At the HSE06 level, the Mg_Hf–Sc_Hf complex in polar orthorhombic hafnium(IV) oxide [Pca21] (in its lowest form at each charge) (remark: the pair may not be bound; not checked against measurements) shows a ΔV_rel (q = -3, EF = EV) of 4.3 Å3, a relaxation volume for q = -3, EF at the CBM of 0.1 Å3, a linear strain dependence of the formation energy under in-plane biaxial tension on (001), defect charge -3, Fermi level pinned at the valence band edge of -48 meV/% and a dE_f/dε (uniaxial stress ∥ [100], tensile ε > 0, q = -3, EF = E_VBM) of 39 meV/%.
At the HSE06 level, the La_Hf–P_Si complex in tetragonal HfSiO4 (hafnium(IV) silicate) [I41/amd] (charge +1, spin 1/2, about C2v symmetry, nucleus: Si with 4 O at 1.61 to 1.62 Å, 1.62 Å from the atom with the most spin) shows a net unpaired spin inside the atomic Voronoi polyhedron of -0.011 electrons, an integrated s spin density inside the atomic PAW sphere of -0.002 electrons, an integrated p spin density inside the atomic PAW sphere of -0.005 electrons and a d-orbital spin population in the atom's PAW sphere of -0.005 electrons.
At the ωB97M-V/SMD//B3LYP-D4 with 12 explicit outer waters and a learned potential's vibrations level, the aqueous conversion of [Au(SO4)2(H2O)2]⁻ (square planar, singlet, ligand bound by 2 sulfuryl O) to [Au(HSO4)(SO4)(OH)(H2O)]⁻ (square planar, singlet, ligand bound by 2 sulfuryl O, protonated at sulfuryl O) (balanced by liquid water; ligand, in any protonation state: sulfate) (remark: not checked against measurements; unsure by about 10 kJ/mol) shows a ΔG° at 25 °C of 19.0 kJ/mol.
At the PBEsol level, Mg-substituted polar orthorhombic HfO2 with Mg on 6.25% of cation sites and 3.12% of the O sites vacant to compensate it ((001) film at -2% biaxial strain, one quasi-random Hf30Mg2O62 cell, single domain, axis 1 the long one and 3 along the polarization as counted from fluorite) (remark: not checked against measurements) shows a piezoelectric modulus e33 of -0.10 C/m2, a piezoelectric modulus e31 of 0.26 C/m2, a piezoelectric modulus e32 of -1.13 C/m2, a piezoelectric modulus e15 of 0.32 C/m2 and a piezoelectric modulus e24 of 1.01 C/m2.
At the PBE0-D4//rev-vdW-DF2 level, solid Fe(C12H12) (C12H12 has SMILES c1c[cH-]c(CCc2ccc[cH-]2)c1) (molecular crystal, space group Pbca, 8 formula units per primitive cell) (remark: the same calculation in rev-vdW-DF2 missed its lab check on differences between like compounds) shows a static energy of sublimation ΔE_sub, phonons and molecular vibrations excluded of 82.9 kJ/mol, a sublimation enthalpy at 298 K, estimated as the static lattice energy magnitude minus 2RT of 77.9 kJ/mol and a van der Waals (D4) contribution to the static-lattice sublimation energy of 86.2 kJ/mol.
According to binary-encounter-Bethe (BEB) theory on Hartree-Fock orbitals with an ωB97M-V threshold, gaseous ZnH(SiMe3) (name: hydrido(trimethylsilyl)zinc) (remark: this method missed its lab check) has a maximum of the total ionization cross section σ_ion(E) for electron collisions of 15.7 Å².
According to r²SCAN molecular dynamics, the recoil ejection of Si from the surface of bare C54-TiSi2(001) (kick along the outward normal to the Si atom, which has 4 Si-Ti and 3 Si-Si bonds to the surface and is outermost, 1.57 nm² cell at 0 K) (remark: not checked against measurements; from the kinematics of one elastic head-on hit from behind, so not a sputtering threshold) has a min. He ion impact energy for threshold recoil of 13.3 eV, a min. Ne ion impact energy for threshold recoil of 5.95 eV, a min. Ar ion impact energy for threshold recoil of 5.98 eV, a min. Kr ion impact energy for threshold recoil of 7.70 eV, a min. Xe ion impact energy for threshold recoil of 9.98 eV and an electron beam energy at the knock-on threshold of 69.4 keV.
According to r²SCAN+rVV10, a shorted capacitor of polar (Pca21) Hf0.5Zr0.5O2 (001) between W(110) electrodes (8 cation planes thick, ordered alloy, bcc W strained to fit the film, single domain, polarization counted from cubic fluorite, with Sn in place of all the outermost cations at its top interface, at the top electrode) (remark: this method missed its lab check; an interface reacted; includes any change in the interface's bonding) has a change in electron barrier height on polarisation reversal (pointing away from the electrode minus towards it) of -0.08 eV and an effective screening length λ_eff of -0.006 Å.
At the optB88-vdW//rev-vdW-DF2 level, CH3OH* → CH3O* + H* on Ru(10-15) already carrying 5.9 × 10¹⁴ C2H5/cm² (1.35 nm² cell) (remark: the same calculation in rev-vdW-DF2 missed its lab check on clean surfaces' barriers; the layer has a lower arrangement that the search missed; the search may have missed a lower arrangement of the layer) shows an activation energy (Ea) relative to the adsorbed reactant state of 0.60 eV and a difference in gas-referenced transition-state energy between the covered and clean surfaces (covered − clean) of 0.67 eV.
At the r2SCAN level, an In atom (bonded to 6 O; 3.39 Å from the defect) at an O vacancy (charge +2; the missing O was bonded to 2 In and 1 Ga; nearest metals Ga at 2.0 Å, In at 2.0 Å, In at 2.5 Å, In at 3.4 Å and In at 3.4 Å) in amorphous In-Ga mixed oxide with a molar In-to-Ga ratio of 2:1 (remark: not checked against measurements; a learned potential made the glass; without the cell's charged background, about 0.2 eV higher per unit of positive charge; with the core hole its sign may differ) shows an initial-state contribution to the In 1s binding energy shift from the average over In atoms in the defect-free film of -0.16 eV and an initial-state contribution to the In 1s binding energy shift, referenced to the same atom with no defect present of 0.13 eV.
At the PBEsol level, polar orthorhombic (Pca21) ZrO2 with Tb on 18.8% of the cation sites and compensating vacancies on 4.69% of the O sites (stress-free, one quasi-random Zr26Tb6O61 cell, single domain, axis 1 the long one and 3 along the polarization as counted from fluorite) (remark: not checked against measurements; the polar phase is strongly distorted; a more distorted form of the stress-free polar phase is lower) shows a stiffness coefficient C11 of 300 GPa, a stiffness coefficient C22 of 360 GPa, a stiffness coefficient C33 of 360 GPa, a stiffness coefficient C23 of 129 GPa, a stiffness coefficient C13 of 102 GPa and a stiffness coefficient C12 of 124 GPa.
At the PBEsol level, the SnS-type SnTe monolayer (at +4% strain along the zigzag axis with the other axis held, in a form that is relaxed from a start with the two planes slid opposite ways, and the metals close together between the chalcogens, on the polar form's lattice) (remark: not checked against measurements; the gap closes, so it's sensitive to the k-mesh; it has no polar well) shows an E − E_polar of 322.13 meV per 4-atom cell.
At the PBEsol on HSE06 geometries level, the Se_Si–Cl_i complex in elemental silicon-I (charge 0, spin 1/2, about Cs symmetry, nucleus: Si with 4 Si at 2.36 to 2.37 Å, 5.84 Å from the atom with the most spin, mean of 2 alike) (remark: probably depends on the cell's size; sensitive to the k-mesh; the isotropic part lacks core polarization) shows a ²⁹Si Fermi contact term of -20.3 MHz and an axial component b of the ²⁹Si hyperfine tensor (A∥ = a + 2b) of -0.14 MHz.
At the r²SCAN with half a core hole level, an O atom (of a hydroxyl; neighbours Ga at 1.84 Å (which has 4 O), Ga at 1.92 Å (5 O); H at 0.993 Å; 0.99 Å from the defect) at interstitial H (charge +1; as a hydroxyl; nearest metals Ga at 2.3 Å, Ga at 2.4 Å, Ga at 2.6 Å, Ga at 3.3 Å and Ga at 3.3 Å) in amorphous Ga-Zn mixed oxide with a molar Ga-to-Zn ratio of 2:1 (1 eV broadening, energy scale calibrated to ZnO's measured peak) (remark: such values missed their lab check; a learned potential made the glass) shows a X-ray absorption onset E_onset at the O K edge (0.25 Mb criterion) of 534.48 eV, an O K-edge XAS intensity-weighted average energy (IWAE, 528–548 eV) of 540.90 eV and an oxygen K-shell absorption peak energy Ep (only peak) of 541.0 eV.
According to one-shot HSE06 on r²SCAN+rVV10 orbitals and geometries, an unsupported 6-cation-layer ZrO2 (-111) slab cleaved from the monoclinic P21/c phase (bare, doped with 2 Sc for Zr and 1 O vacancy per 44 Å² cell, dopants in the outermost cation layer) (remark: not checked against measurements) has a Sc doping energy relative to bixbyite Sc2O3 as reactant and monoclinic ZrO2 as product of 0.164 eV per Sc.
At the r2SCAN level, Sc/W co-doped tetragonal ZrO2 (P42/nmc) with 12.5% Sc and 6.25% W on the cation sites (stress-free, one quasi-random Zr26Sc4W2O64 cell) (remark: the same calculation in r2SCAN+rVV10 missed its lab check; the tetragonal cell is distorted, and is tetragonal only on average) shows an average low-frequency dielectric constant at constant strain of 49.6, a lowest principal static dielectric constant at constant strain of 22.1, an intermediate principal static dielectric constant at constant strain of 52.0 and a largest principal low-frequency dielectric constant, clamped (fixed strain) of 74.6.
According to rev-vdW-DF2, SiHI3 adsorbate on delta-Ni2Si(100) indexed with b < a < c, Ni termination, precovered with Si at 15.3 nm⁻² (1.05 nm² cell) (remark: this method missed its lab check on clean surfaces) has an adsorption energy E_ads (negative = bound) of -0.77 eV.
According to RPBE//rev-vdW-DF2, Si2Cl6 adsorbed on Ni/Si-terminated NiSi(111) precovered with 0.6 iPr-dad per nm² (1.54 nm² cell, iPr-dad: 1,4-diisopropyl-1,4-diazabutadiene) (remark: the same calculation in rev-vdW-DF2 missed its lab check on clean surfaces; the clean surface's cell may differ in width) has an adsorption energy penalty vs. the clean surface (positive = weaker binding) of 0.04 eV.
At the r²SCAN+rVV10//rev-vdW-DF2 level, cyclo[CH2CH2CHCHCHCHCHCH] on the Al/Cu-terminated η2-CuAl(001) surface (b < c < a setting) (remark: the same calculation in rev-vdW-DF2 missed its lab check on binding energies) shows a harmonic Gibbs free energy of adsorption at 10 Pa and 200 °C of -1.39 eV, a harmonic Gibbs free energy of adsorption at 10 Pa and 300 °C of -1.10 eV and a harmonic Gibbs free energy of adsorption at 10 Pa and 400 °C of -0.81 eV.
According to r²SCAN + one-dimensional multiphonon theory with HSE06 coupling, Ag on Zn's site next to a vacancy of Zn in wurtzite ZnO [P63mc] (net spin 1 μB at charge 0 and 0 μB at charge -1) (remark: depends on the cell's size; such values missed their lab check badly, and real capture can be far faster) has a direct non-radiative multiphonon capture cross-section for holes at 300 K, defect initially in charge state -1 of 3.6e-15 cm².
At the HSE06 on r²SCAN geometries level, an O atom (bonded to 2 In and 2 Zn; 3.00 Å from the defect) at interstitial H (charge +1; as a hydroxyl; nearest metals Ga at 2.5 Å, Zn at 2.5 Å, Zn at 2.6 Å, In at 2.8 Å and Ga at 3.0 Å) in amorphous phase of In-Ga-Zn-O with 1:2:1 cation stoichiometry (remark: such values missed their lab check; a learned potential made the glass; the sign means little, as η is near 1) shows a ¹⁷O quadrupolar coupling constant C_Q of -2.62 MHz.
At the HSE06 ΔSCF on r²SCAN+rVV10 geometries level, an O atom (in a molecule with no bond to the surface; bonded to C; accepting an H bond from O) of intact adsorbed EtCOOH on trimethylsilylated α-cristobalite SiO2(101) (2.4 OSiMe3/nm², 2.4 OH/nm²) (coverage 0.61 per nm²) (remark: not checked against measurements; one of several forms of this termination; at best metastable, as a reacted form is lower) shows an O 1s BE shift from gas-phase EtCO2H O bonded to C of -1.07 eV.
According to rev-vdW-DF2//r²SCAN+rVV10, the etch step *InF + F2(g) → *InF-F + F (on 1 As), where F is shared with In (F2 splitting its F-F bond; once the site has reacted with 1 F2) on pristine InAs(110) surface (1.57 nm² cell) (remark: not checked against measurements; a barrierless path may exist; a higher saddle may lie on the way; a lower path may exist; the saddle covers only a later part of the step; the saddle covers only part of the step) has a backward reaction barrier of 0.07 eV.
At the r²SCAN+rVV10 level, a neutral Bi atom on Si's site in hydrogen-terminated Si(001)-2×1 surface with an in-plane strain of −3.0% (2.22 nm² cell) (remark: its k-points omit Γ, so the gap may be too wide) shows an E_HOMO of the slab with Bi in the second atomic layer, referenced to the vacuum level of -3.93 eV, a vacuum-aligned LUMO of the slab with bismuth in the second atomic layer of -3.71 eV, a highest occupied level of the slab (with Bi in the top atomic layer, without that site's H, relative to vacuum) of -4.85 eV and a lowest unoccupied level of the slab (with Bi in the top atomic layer, without that site's H, relative to vacuum) of -3.71 eV.
According to DD-RSH-CAM, P_O in ordered Hf0.5Zr0.5O2 [P-1] (an ordered alloy, on the 2i site with 1 Hf + 2 Zr + 1 O neighbours at a mean 2.20 Å) (remark: the carriers may be the host's own; a charge may not be stable; this method missed its lab check) has a (-/3-) CTL above the VBM of 6.21 eV and a (-/3-) CTL below the CBM of 0.32 eV.
According to transition-state theory with Eckart tunneling on PBE0-D3(BJ)//ωB97X-D3(BJ), the abstraction reaction O + Rh(Me-amd)(CO)2 → OH + Rh(CH3NC(CH3)NCH2)(CO)2 (gas phase) (Me-amd: N,N'-dimethylacetamidinate) (remark: not checked against measurements; in ωB97M-V at 300 °C it's limited by collisions, so only an upper bound; overstated, as the saddle lies below the reactants; the pair may be trapped as a complex) has a base-10 logarithm of the limiting high-pressure rate constant k∞ in cm³ molecule⁻¹ s⁻¹ at 100 °C of -9.2, a base-10 logarithm of the limiting high-pressure rate constant k∞ in cm³ molecule⁻¹ s⁻¹ at 200 °C of -9.2, a base-10 logarithm of the limiting high-pressure rate constant k∞ in cm³ molecule⁻¹ s⁻¹ at 300 °C of -9.2 and a base-10 logarithm of the limiting high-pressure rate constant k∞ in cm³ molecule⁻¹ s⁻¹ at 400 °C of -9.2.
At the r2SCAN level, the Li_Ga–S_N complex in alpha-gallium mononitride (net spin 1 μB at charge 0 and 0 μB at charge -1) (remark: such values missed their lab check) shows an effective phonon energy ħΩ in charge state 0, along the 0/-1 configuration coordinate of 25 meV, a structural relaxation energy of the q = -1 state from the atomic positions of the q = 0 state of 0.48 eV, a Huang–Rhys factor in charge state -1, starting from the geometry of charge state 0 of 9.8, an effective phonon energy ħΩ in charge state -1, along the 0/-1 configuration coordinate of 41 meV and a photoluminescence linewidth at 0 K for recombination of a conduction-band electron with the defect in charge state 0 of 0.42 eV.
At the HSE06 on r²SCAN geometries level, an O atom (bonded to 2 In and 1 Zn at 1.92 to 2.12 Å) in amorphous In-Zn mixed oxide with a molar In-to-Zn ratio of 5:1 (defect-free, quenched sample 5) (remark: such values missed their lab check; a learned potential made the glass) shows a ¹⁷O quadrupolar coupling constant C_Q of 4.02 MHz.
According to optB86b-vdW on r²SCAN geometries, vacancy-mediated migration of zinc in cubic RhAl (rhodium aluminide) [Pm-3m] (on Al's site, paired with a vacancy of Al) (remark: the same calculation in r2SCAN missed its lab check) has an Ea for diffusion at constant cv of 2.03 eV.
According to CCSD(T)//ωB97X-D3(BJ), the appearance of Cl⁺ from gaseous NbFCl4 under electron impact (co-products: NbFCl3 + 2 e⁻) (remark: not checked against measurements; some of this molecule's thresholds have a large triples correction) has a minimum energy thermochemically required for the reaction at 0 K of 15.97 eV.
According to transition-state theory with Eckart tunneling on ωB97M-V//ωB97X-D3(BJ), the gas-phase ligand-exchange reaction HfI4 + SiCl4 → HfClI3 + SiCl3I (remark: not checked against measurements) has a base-10 logarithm of the limiting high-pressure rate constant k∞ in cm³ molecule⁻¹ s⁻¹ at 100 °C of -29.7, a base-10 logarithm of the limiting high-pressure rate constant k∞ in cm³ molecule⁻¹ s⁻¹ at 200 °C of -26.6, a base-10 logarithm of the limiting high-pressure rate constant k∞ in cm³ molecule⁻¹ s⁻¹ at 300 °C of -24.4 and a base-10 logarithm of the limiting high-pressure rate constant k∞ in cm³ molecule⁻¹ s⁻¹ at 400 °C of -22.9.
At the r2SCAN level, vanadium at the tin position in rutile tin(IV) oxide [P42/mnm] (net spin 1 μB at charge 0 and 2 μB at charge -1) (remark: one charge would lose its carrier to a band; such energies were too low in their lab check) shows an E_opt (vertical), electron photoionization to the conduction band from charge -1 of 0.23 eV and a vertical PL energy, valence band hole captured by the defect at q = -1 of 1.55 eV.